First-principles data

* InGaZnO4 (amorphous, quench rate = 270 K/ps), In atom (bonded to 4 O and 1 H; to 6 O without the defect; 1.98 Å from the defect) at an O vacancy holding one H (charge -1; as H on metal; the missing O was bonded to 2 In, 1 Ga and 1 Zn; nearest metals Zn at 1.8 Å, In at 1.8 Å, Ga at 1.9 Å, In at 2.7 Å and Ga at 3.3 Å): HSE06 on r2SCAN geometries (remark: such values missed their lab check, which had only other elements; a learned potential made the glass; it may ionize in a larger cell; metals trap two of the electrons, and in HSE06 such forms are almost never as stable as charge +1; includes a lasting rearrangement of the glass) ¹¹⁵In quadrupolar coupling constant C_Q 150 MHz